First-principles data

| Compound | Symmetry | System | Method | Remark | Result |
|---|---|---|---|---|---|
| ordered Ta0.875Nb0.125C | P2/m, no. 10 | neutral carbon vacancy defect (site 3 of 4), 32-atom cell | HSE | - | D(E) averaged from about 0.4 eV below to about 0.4 eV above EF 0.275 states/eV per atom |
| IrCoNi4Al6 | Fmm2, no. 42 | gallium atom occupying an aluminum lattice site (next to 6 Al, 2 Co, 2 Ir and 4 Ni), 1 in 12 | mTASK | doubtful: the run may have ended in a false, metastable or unconverged electronic or spin state | D(E) averaged from about 0.4 eV below to about 0.4 eV above EF 0.436 states/eV per atom |
| La2Rh4Ga3Al | C222 | Hg substituting for Ga (5-fold site), 1 in 9 | HSE | - | D(E) averaged from about 0.4 eV below to about 0.4 eV above EF 0.411 states/eV per atom |
| AuCu2GaS4 | I-42m | neutral S interstitial, 32-atom cell | MS1 | - | D(E) averaged from about 0.4 eV below to about 0.4 eV above EF 0.513 states/eV per atom |
| TiCo2Ni | P4/mmm, no. 123 | neutral cobalt vacancy defect, 32-atom cell | BEEF-vdW | - | D(E) averaged from about 0.4 eV below to about 0.4 eV above EF 0.884 states/eV per atom; spin polarisation near the Fermi level -61.57 %; total spin magnetic moment of the cell 12.59 Bohr magnetons; highest spin moment of any atom 1.103 Bohr magnetons |
| CaMg8Rh4 | C2/m, no. 12 | neutral magnesium vacancy defect (next to 1 Ca, 5 Mg and 4 Rh), 26-atom cell | HSE | - | D(E) averaged from about 0.4 eV below to about 0.4 eV above EF 0.334 states/eV per atom |
| BaCa2Mg | P4/mmm, no. 123 | indium atom occupying a magnesium lattice site, 1 in 8 | r²SCAN | - | D(E) averaged from about 0.4 eV below to about 0.4 eV above EF 1.109 states/eV per atom |
| ScRh3B4 | P63/m, no. 176 | - | GGA-PBEsol | - | D(E) averaged from about 0.4 eV below to about 0.4 eV above EF 0.183 states/eV per atom |
| B2 FeSi | - | germanium atom occupying a silicon lattice site, 1 in 16 | GGA-PBEsol | - | D(E) averaged from about 0.4 eV below to about 0.4 eV above EF 0.497 states/eV per atom |
| Zr3Mo3N4 | R32, no. 155 | neutral nitrogen vacancy defect (site 2 of 2), 40-atom cell | optB88-vdW | - | D(E) averaged from about 0.4 eV below to about 0.4 eV above EF 0.520 states/eV per atom |
| CuInSn | R-3m, no. 166 | neutral interstitial hydrogen atom, 24-atom cell | DFT-LDA | - | D(E) averaged from about 0.4 eV below to about 0.4 eV above EF 0.344 states/eV per atom |
| Mn4CrSe8 | R-3m, no. 166 | - | GGA-PBEsol | - | D(E) averaged from about 0.4 eV below to about 0.4 eV above EF 0.564 states/eV per atom; spin polarisation near the Fermi level -17.72 %; highest spin moment of any atom 3.890 Bohr magnetons |
| Ir3NiSi2 | P-4m2 | Ge substituting for Si, 1 in 8 | DFT-LDA | - | D(E) averaged from about 0.4 eV below to about 0.4 eV above EF 0.653 states/eV per atom |
| MgZrPdZn | F-43m, no. 216 | neutral antisite zirconium on the magnesium sublattice, 32-atom cell | vdW-DF | doubtful: the average over energy may be far from the value at the Fermi level itself, and can even change the other way | D(E) averaged from about 0.4 eV below to about 0.4 eV above EF 0.516 states/eV per atom |
| Pt3Cu2Al10 | C2/m, no. 12 | neutral aluminum interstitial, 45-atom cell | GGA-PBEsol | - | D(E) averaged from about 0.4 eV below to about 0.4 eV above EF 0.329 states/eV per atom |
| VW3CN3 | P3m1, no. 156 | neutral nitrogen interstitial, 32-atom cell | SOGGA | - | D(E) averaged from about 0.4 eV below to about 0.4 eV above EF 0.336 states/eV per atom |